Computed values

compound, case, theory, remark, largest host-lattice atomic displacement u_max [Å], deformation energy E_def of the host lattice [eV]
subsurface Cl interstitial in Si-terminated C49-TiSi2(021), "axes a < c < b, 1.2 Cl atoms/nm², most stable site 2.37 to 4.73 Å deep", rev-vdW-DF2, "the real surface would probably be partly covered by its own adatoms; metastable, as a structure with a displaced host atom lies over 1 eV lower", 1.11, 4.53
transition state for diffusion of C into the TiN(100) surface, "1.4 C atoms per nm², between the lowest-energy surface and subsurface (depth ≤ 2.15 Å) sites", rev-vdW-DF2, -, 1.20, 3.10